Computed values

r2SCAN run on orthorhombic BaPd2Ag10 [Fmmm, #69] finished: ΔEf = -0.12 eV atom⁻¹
r2SCAN run on orthorhombic LaUS3 [Pnma, #62] finished: ΔEf = -2.23 eV atom⁻¹
r2SCAN run on Cr3Pd13 [Amm2] finished: ΔEf = -0.11 eV atom⁻¹
r2SCAN run on MgSiF6 [Fm-3m] finished: ΔEf = -3.60 eV atom⁻¹
r2SCAN run on tetragonal PrMg12 [I4/mmm, #139] finished: ΔEf = -0.06 eV atom⁻¹
r2SCAN run on tetragonal Ti2Fe2Cu2GaAl [P-4m2, #115] finished: ΔEf = -0.26 eV atom⁻¹
r2SCAN run on YNi2Zn [Pmma] finished: ΔEf = -0.40 eV atom⁻¹
r2SCAN run on orthorhombic WPdPt4 [Pmmm, #47] finished: ΔEf = -0.21 eV atom⁻¹
r2SCAN run on tetragonal Sc2Co2AgZn5 [P4/mbm, #127] finished: ΔEf = -0.18 eV atom⁻¹
r2SCAN run on orthorhombic K2PtO2 [Cmc2_1, #36] finished: ΔEf = -1.21 eV atom⁻¹
r2SCAN run on Sr2CaAg [P4mm] finished: ΔEf = -0.11 eV atom⁻¹
r²SCAN+rVV10 run on rhombohedral PmBr2F [R3m, #160] finished: ΔEf = -2.98 eV atom⁻¹
r²SCAN+U run on triclinic Rb2KVF6 [P-1, #2] finished: ΔEf = -3.17 eV atom⁻¹
r2SCAN run on Ni3PtCu [C2/m] finished: ΔEf = 0.02 eV atom⁻¹
r²SCAN+rVV10 run on triclinic C8H18O12U [P-1, #2] finished: ΔEf = -0.99 eV atom⁻¹
r2SCAN run on tetragonal HgCd(SeCN)4 [I-4, #82] finished: ΔEf = 0.24 eV atom⁻¹
r2SCAN run on orthorhombic Ir2PtZn8 [Cmmm, #65] finished: ΔEf = -0.27 eV atom⁻¹
r2SCAN run on rhombohedral Zr3Au2Zn7 [R-3m, #166] finished: ΔEf = -0.36 eV atom⁻¹
r2SCAN run on monoclinic NiPd3Zn [C2/c, #15] finished: ΔEf = -0.23 eV atom⁻¹
r²SCAN+rVV10 run on monoclinic Rb2La2PaS6 [C2/m, #12] finished: ΔEf = -2.10 eV atom⁻¹
r²SCAN+rVV10 run on C6H6ClNO2 [P21/c] finished: ΔEf = -0.24 eV atom⁻¹
r2SCAN run on monoclinic ZrCuZn11 [C2/m, #12] finished: ΔEf = -0.18 eV atom⁻¹
r²SCAN+rVV10 run on trigonal Fr3H2Cl [P-3m1, #164] finished: ΔEf = -0.89 eV atom⁻¹
r2SCAN run on triclinic ScHf2Zr8 [P-1, #2] finished: ΔEf = 0.09 eV atom⁻¹